crystal & symmetry & functional & average DOS within approximately ±0.2 eV of the Fermi level [states/eV per atom] \\
\hline
orthorhombic In2AlPSb2 & F222 & OFR2 & 0.410 \\